DFT results

Ru (space group P6₃/mmc, No. 194), P interstitial, most stable position, P coordination: 6 Ru; r²SCAN (remark: rough, from a coarse k-mesh); V_rel: 18.5 Å³
clean Si₀.₅Ge₀.₅(001)-(2×1), coherently strained to the Si lattice constant (−2.0%), reaction SiH2Cl2(g) → SiHCl2* + H* (dissociative adsorption) at the two atoms of one dimer (bare Ge and bare Ge), 2.36 nm² slab cell; transition-state theory on r²SCAN+rVV10 (remark: this method missed its lab check on barriers; one random arrangement of the alloy); log10(k/s⁻¹) from the adsorbed state at 800 °C: 9.4; log10(k/s⁻¹) from the adsorbed state at 1000 °C: 9.7
Be/Sn co-substituted wurtzite AlN with cation-site fractions of 4.17% Be and 4.17% Sn, cell and ions relaxed to zero stress, one Al₄₄Be₂Sn₂N₄₈ SQS cell, single ferroelectric domain; r²SCAN+rVV10 (remark: not checked against measurements); piezoelectric constant e33: 1.50 C/m²; piezoelectric constant e31: -0.59 C/m²; piezoelectric constant e15: -0.31 C/m²; piezoelectric modulus e31,f of a laterally clamped film: -1.01 C/m²
the gas-phase dissociative ionization e⁻ + As(OH)2 → As(OH)⁺ + OH + 2 e⁻; r²SCAN-D4//ωB97X-D3(BJ) (remark: not checked against measurements); thermodynamic threshold energy at 0 K: 12.01 eV
amorphous In-Zn mixed oxide with a molar In-to-Zn ratio of 1:1, O atom (bonded to 3 In and 1 Zn at 2.05 to 2.39 Å), non-defective cell, melt-quench realization 4; r²SCAN (remark: such values missed their lab check; a learned potential made the glass); nuclear quadrupole coupling constant C_Q of ¹⁷O: 2.49 MHz; EFG asymmetry parameter η: 0.25
non-crystalline La₂Si₂O₇, reaction Si-O + H2O → Si-OH + H-O of one molecule with one Si-O bond, single site picked for low TS energy, d(Si–O) = 1.59 Å, attacked Si coordination 4 O, leaving O coordination 1 Si + 2 La, angles to the bond at that O = 105°, 141°; PBE0-D3(BJ) on r²SCAN+rVV10 geometries (remark: barely checked against measurements; a learned potential made the glass; other bonds change too; probably about 0.2 eV too low, to judge by coupled cluster on molecules; the search is unsure in glasses with a metal; includes the molecule's move from another atom, where it may react more easily; the attacked bond doesn't fully break; a higher saddle may lie on the way); barrier height from the molecule's lowest-energy configuration adjacent to the bond: 0.71 eV
Mg/Hf co-substituted wurtzite AlN with cation-site fractions of 8.33% Mg and 8.33% Hf, single-domain (0001) epitaxial film, -3% biaxial strain, alloy modeled by one Al₄₀Mg₄Hf₄N₄₈ SQS; LDA (remark: not checked against measurements); piezoelectric constant e33: 1.42 C/m²; piezoelectric constant e31: -0.85 C/m²; piezoelectric constant e15: -0.59 C/m²; piezoelectric modulus e31,f of a laterally clamped film: -1.34 C/m²
CH₃NH₂ on CsCl-type RuSi(110) terminated by both Ru and Si; detailed balance with unit sticking on RPBE//rev-vdW-DF2 (remark: the same calculation in rev-vdW-DF2 missed its lab check on binding energies); log10(k_d/s⁻¹) for desorption at 200 °C: 12.4; log10(k_d/s⁻¹) for desorption at 300 °C: 13.1; log10(k_d/s⁻¹) for desorption at 400 °C: 13.5
O₂* -> 2 O* on Si-terminated NbSi₂(101̄2); RPBE//rev-vdW-DF2 (remark: it probably has a faster way to split; no saddle, as the path falls straight to the products); energy of the highest point on the proposed path relative to the adsorbed reactant: 0.04 eV; energy of the highest point on the proposed path relative to the gas-phase reactant: -1.93 eV
the reaction TaH* → Ta* + H* on N-terminated ε-TaN(10-11); RPBE//rev-vdW-DF2; reaction barrier measured from the adsorbed reactant: 0.69 eV
non-crystalline AlF₃, reaction Al* + 3 F* + 3 Sn(acac)2(g) → Al vacancy + Al(acac)3(g) + 3 SnF(acac)(g) at a top Al atom (originally bonded to 5 F), lateral cell area of 1.39 nm²; ωB97M-V//r²SCAN+rVV10 (remark: r2SCAN+rVV10 missed its lab check on which materials etch; one site of one small amorphous model); overall reaction energy per atom removed: 2.42 eV
electron-impact ion-pair formation from gas-phase NH₂I giving NHI⁺ and H⁻; ωB97M-V//ωB97X-D3(BJ) (remark: not checked against measurements; a ground state's spin is unsure); thermodynamic threshold energy at 0 K: 12.87 eV
HF₂⁻-mediated Ge–Si bond scission in the SiGe model cluster Ge(SiH₃)₂(OH)-SiH₃ in water, adduct-free direct pathway, 1 M etchant, 3 added explicit waters; ωB97M-V/SMD//B3LYP-D4 (remark: this method missed its lab check; a structure keeps a stray imaginary mode); G(TS) − G(separated reactants) for Ge–F bond making, Ge–Si bond breaking and 2 H transfers at 25 °C: 147.4 kJ mol⁻¹
reaction Si₂H₆* + Cl* → SiH₃SiH₂* + HCl* on Si-terminated NiSi₂(111); harmonic transition-state theory on rev-vdW-DF2 (remark: this method missed its lab check on barriers); log10 of the forward rate constant in s⁻¹ at 200 °C, per site at unit coverages: -1.5; log10 of the forward rate constant in s⁻¹ at 300 °C, per site at unit coverages: 0.9; log10 of the forward rate constant in s⁻¹ at 400 °C, per site at unit coverages: 2.6; lg(k_rev/s⁻¹) at 300 °C, site-normalised, unit coverages: 5.4
amorphous Al2O3 with 7.2 OH per nm², reaction Mo(CO)6 → Mo(CO)5* + CO at a full inhibitor layer of HCOOH (bound by HCOOH + OH* → CHO2* + H2O; 4.5 per nm²), 1.11 nm² cell, gas at 10 Pa; transition-state theory on optB88-vdW//r²SCAN+rVV10 (remark: not checked against measurements; from a constrained structure, not a true saddle; one patch of a glass that a learned potential made; the slab has a lower form; with estimated vibrations); log10 of the forward rate constant from the adsorbed state (s⁻¹) at 250 °C: -10.9
CH₂N(ads) → HCN(ads) + H(ads) on CoAl(110) with mixed Al/Co termination; r²SCAN+rVV10//rev-vdW-DF2 (remark: the same calculation in rev-vdW-DF2 missed its lab check; the energy of spin polarization is rev-vdW-DF2's; the slab's lower magnetic state isn't used); reaction barrier measured from the adsorbed reactant: 0.84 eV
methylated amorphous SiO₂ with 2.8 Si-CH₃/nm² and 1.4 OH/nm² (model of SiOCH), reaction BuCHCH2 → C6H12(CH3)* (in which the surface's Si-C bond parts, with what it took from the surface in brackets; BuCHCH2 = 1-hexene), lateral cell area: 1.45 nm²; r²SCAN+rVV10 (remark: this method missed its lab check on barriers; one patch of a glass that a learned potential made; the slab may have a lower form); activation barrier relative to the adsorbed state: 3.64 eV; E_TS relative to the separated reactants: 2.98 eV
breakdown of C₂H₅ already adsorbed on Co/Si-terminated CoSi(100) into CH₃* and CH₂*; harmonic transition-state theory on optB88-vdW//rev-vdW-DF2 (remark: the same calculation in rev-vdW-DF2 missed its lab check on barriers); log10(k_f/s⁻¹) at 200 °C: -1.0; log10(k_f/s⁻¹) at 300 °C: 1.4; log10(k_f/s⁻¹) at 400 °C: 3.1; lg(k_rev/s⁻¹) at 300 °C, site-normalised, unit coverages: 3.1
hexagonal wurtzite AlN containing indium on 8.33% of cation sites, arranged as whole columns along [0001], Al₄₄In₄N₄₈ periodic cell, no epitaxial constraint, relaxed lattice, free of domain walls; GGA-PBEsol (remark: not checked against measurements); piezoelectric constant e33: 1.49 C/m²; piezoelectric constant e31: -0.63 C/m²; piezoelectric constant e15: -0.36 C/m²; piezoelectric modulus e31,f of a laterally clamped film: -1.07 C/m²
V_N defect in the interface region of Al₂O₃ on GaN(0001), 4.1 Å into GaN from interface 1, Ga-face GaN (0001) / Al₂O₃, 4-fold Ga coordination; HSE (remark: one site in one model; this method missed its lab check); one third of the trace of the 69Ga hyperfine tensor A, atom with the most spin, charge state 0: 1075.5 MHz
non-crystalline Si₂N₂O, reaction Si-O + H2O → Si-OH + H-O of one molecule with one Si-O bond, representative scissile bond of 1.64 Å, attacked Si center bearing 1 O and 3 N, departing O 2-fold coordinated by Si with a bond angle of 114°; rev-vdW-DF2 on r²SCAN+rVV10 geometries (remark: not checked against measurements; a learned potential made the glass; other bonds change too); E(pre-reaction complex) − E(empty glass) − E(free molecule): -0.04 eV
non-crystalline Si₄O₅N₂, one Ar atom, lowest-energy interstitial site of one cell, centre 2.85 Å from the nearest pristine host atom, shortest contact with the host Ar···O 2.94 Å; r²SCAN+rVV10 (remark: not checked against measurements; a learned potential made the glass); ΔE_sol (free gas → dissolved state, negative if exothermic): -0.10 eV; zero-point energy correction to the solution energy: 0.02 eV
oxygen impurity at the CSL Σ3 (112)[11̄0] symmetric tilt boundary in face-centred cubic rhodium, 1 solute atom per 0.71 nm²; r²SCAN (remark: only its sign was checked against measurements); free-surface minus interface segregation energy per solute atom (Rice-Wang, negative = embrittling), with the most stable site on either fracture surface: -2.35 eV; ΔW_sep (solute at its lowest-energy fracture-surface site): -0.53 J/m²
aluminum- and yttrium-doped Pca2_1 ZrO₂ with the two dopants on 6.25% and 6.25% of the cation sites respectively and 3.12% of the O sites vacant for charge compensation, fully relaxed Zr₂₈Al₂Y₂O₆₂ supercell, one special quasi-random structure; r²SCAN+rVV10 (remark: a more distorted form of the stress-free polar phase is lower); effective coordination number of O: 3.2; d_mean(O), bond length: 2.119 Å
amorphous oxide with a metal composition of In:Ga:Zn = 2:1:1, O atom (bonded to 1 In, 1 Ga and 1 Zn at 1.82 to 2.14 Å), non-defective cell, melt-quench realization 5; HSE06 on r²SCAN geometries (remark: such values missed their lab check; a learned potential made the glass); nuclear quadrupole coupling constant C_Q of ¹⁷O: 4.61 MHz
O-terminated TiN(111) (1 ML of O on the sites of the next N layer, with H on one third of the O atoms), surface O atom (bonded to 3 Ti, and to B of the adsorbate; level with the adsorbate-free surface's top heavy atom) beside intact adsorbed BF3, coverage = 1.08/nm2; r²SCAN+rVV10 (remark: an idealized termination); distance from O to its nearest bonded Ti neighbour: 2.09 Å; longest O–Ti bond length: 2.10 Å; r(O_surf–B_ads): 1.52 Å
the reaction CHOH* → HCO* + H* on W(110); harmonic transition-state theory on rev-vdW-DF2 (remark: this method missed its lab check on barriers); log10(k_f/s⁻¹) at 200 °C: 8.0; log10(k_f/s⁻¹) at 300 °C: 8.9; log10(k_f/s⁻¹) at 400 °C: 9.5; lg(k_rev/s⁻¹) at 300 °C, site-normalised, unit coverages: -5.0
amorphous Ga-Zn oxide (Ga:Zn = 1:1), O atom (bonded to 2 Ga and 2 Zn at 1.90 to 2.11 Å), defect-free, quenched sample 2; r²SCAN (remark: such values missed their lab check; a learned potential made the glass); nuclear quadrupole coupling constant C_Q of ¹⁷O: 1.80 MHz; EFG asymmetry parameter η: 0.61
SrTiO₃ perovskite with 1 Zn on Ti sites and 1 oxygen vacancy per 4 f.u., lowest-energy config. found, stress = 0, SG Cm, pseudocubic a ≤ b ≤ c; GGA-PBEsol (remark: the same calculation in PBEsol on the r2SCAN+rVV10 structure missed its lab check); a-axis high-frequency permittivity ε_∞: 5.41; high-frequency dielectric constant along b: 5.27; clamped-ion dielectric constant in the c direction: 5.10
m-HfO₂(010) with TiN(001) top and bottom electrodes and 7.5 additional O atoms per nm², O atom (bonded to 4 Hf at 2.13 to 2.37 Å; 2.0 Å from the defect's centre; 4.5 Å into the monoclinic HfO2(010) from the electrode's outer plane) at an O vacancy (4.4 Å into the monoclinic HfO2(010) from the electrode's outer plane) in a stack; r²SCAN ΔSCF (remark: atoms' shifts narrowly missed their lab check; one small model of the interface; the shift's zero is unsure by a few tenths of an eV); O 1s BE shift (zero at the mean line of defect-free monoclinic HfO₂(010), 3–5.5 Å from the metal): 0.85 eV
cyclo[CH(SiH)CHCHCHCH] adsorbed on Si-terminated C49-TiSi2(021) (axes a < c < b); RPBE//rev-vdW-DF2 (remark: the same calculation in rev-vdW-DF2 missed its lab check); E_f [SiH₄(g)/CH₄(g)/H₂(g) reference]: 6.42 eV
one Ti atom on free-standing monolayer 1T-ZrS2 with one S vacancy in the upper face, where it lands from above, in a periodic sheet of 47 atoms; r²SCAN+rVV10; HOMO level, with the atom-side vacuum level as zero: -4.90 eV; E_LUMO vs. vacuum level on the side with the atom: -4.75 eV